compound & symmetry & case & theory & remark & result \\
\hline
InP & - & Si migration by the interstitial mechanism, zinc-blende, charge +2 & HSE06 & - & Em (3D) 1.30 eV \\
bixbyite Y2O3 & No. 206 & interstitial helium diffusion, q = 0 & r2SCAN & - & Em (3D) 0.85 eV \\
gallium nitride (GaN) & - & gallium-vacancy-assisted migration of gallium-site yttrium, q = -3 & CCSD(T) embedded in RPA+ & this method missed its lab check & migration energy within the (0 0 1) plane 2.62 eV \\
monoclinic HfO2 & - & hafnium-vacancy-assisted migration of hafnium-site magnesium, q = -6 & r2SCAN & The guest and the vacancy have formal charges of one sign, so they may repel, and be kept together only by the definition; this method missed its lab check & migration barrier along [0 0 1] 2.11 eV \\